{"formula": "bare Ru(0001)", "case": "reaction [C6H17N2Si]* + Hf(MeCp)2Me(OMe) → Me* + [C6H17N2Si]Hf(MeCp)2(OMe)* (Hf(MeCp)2Me(OMe) = methoxo(methyl)bis(methylcyclopentadienyl)hafnium) at a full inhibitor layer of bis(dimethylamino)dimethylsilane (bound by SiMe2(NMe2)2 → SiC6H17N2* + ½ H2; 1.9 per nm²), 1.57 nm² cell", "xc": "optB88-vdW//r2SCAN+rVV10", "remark": "not checked against measurements; an unconfirmed saddle", "ΔETS (vs. separated reactants) [eV]": 0.99, "activation barrier relative to the adsorbed state [eV]": 2.00}